## reaction ZrCp2Cl2* + AlI2* → ZrCp2Cl* + AlClI2* on Al-terminated D023-ZrAl3(110)
RPBE//rev-vdW-DF2 results
remark: a lower minimum lies just before the saddle
activation energy E_a (reference: reactants adsorbed separately): 0.49 eV

## Ir(CH2CHCH2)(CO)3* + O* → Ir(CO)3* + CH2CH(CH2)O* over Ir(211) at an O precoverage of 7.7 per nm², lateral cell area: 1.82 nm²
RPBE//rev-vdW-DF2 results
remark: an adsorbed state may be short-lived; it may split as it lands; an earlier saddle may be higher
activation energy E_a (reference: reactants adsorbed separately): 0.99 eV

## reaction Ru(CH2CHCHCH2)(PhEt)* + O* → Ru(CH2CHCHCH)(PhEt)* + OH* on Ru(10-15) precovered with 5.9 O per nm², 1.69 nm² cell, PhEt: ethylbenzene
RPBE//rev-vdW-DF2 results
remark: the layer rearranges into a higher form than its reference, and a lower one may exist; the search may have missed a lower arrangement of the layer
activation energy E_a (reference: reactants adsorbed separately): 1.54 eV

## the reaction N2H4* + F* → NH2NH* + HF* on Rh(111) precovered with 9.9 F per nm², 1.01 nm² cell
r²SCAN+rVV10//rev-vdW-DF2 results
remark: the same calculation in rev-vdW-DF2 missed its lab check on clean surfaces' barriers; the slab's lower magnetic state isn't used
activation energy E_a (reference: reactants adsorbed separately): 0.70 eV

## MoO2Br2* + H* → MoO2Br* + HBr* over Mo(321) at an H precoverage of 10.8 per nm², lateral cell area: 1.11 nm²
RPBE//rev-vdW-DF2 results
remark: it may split as it lands; a ligand has nearly left the adsorbed molecule; the layer rearranges into a higher form than its reference, and a lower one may exist; close to its periodic image, so may depend on the cell's size; the path's real top is probably higher; only an estimate, as no saddle converged
activation energy E_a (reference: reactants adsorbed separately): 1.91 eV

## reaction of adsorbed Ti(CH3)Cl3 with adsorbed hydrogen to form adsorbed Ti(CH3)Cl2 and adsorbed HCl on Si/Ti-terminated C54-TiSi2(131), with cell axes ordered a < b < c
rev-vdW-DF2 results
remark: this method missed its lab check; the path's real top is probably higher; probably too high; only an estimate, as no saddle converged; a reactant or product has no intact minimum
activation energy E_a (reference: reactants adsorbed separately): 2.18 eV

## AlH(CH3)2Cl* + NiCl* -> AlH(CH3)Cl* + Ni(CH3)Cl* on Al-terminated Ni2Al3 (10-11)
RPBE//rev-vdW-DF2 results
activation energy E_a (reference: reactants adsorbed separately): 1.07 eV